DFT results

At the r²SCAN ΔSCF on r²SCAN+rVV10 geometries level, a Hf atom (in C2H7HfO3; bonded to 3 O, and to 2 O of the surface) of the adsorbed product of the step O-Hf(OMe)3* + H2O → O-Hf(OH)(OMe)2* + MeOH (earlier: Hf(OMe)4 monomer binds at O-H and loses OMe as MeOH) on α-cristobalite SiO2(101) with 4.9 single silanols per nm² (coverage 0.61 per nm²) (remark: its lab check passed, but had no case like this; its calibration, in a metal, may not carry over; the product may have lower forms; less sure for a transition metal in a compound) shows a Hf 4f7/2 BE (vs. E_vac of the adsorbate-free surface, one-point calibration to experiment) of 22.40 eV.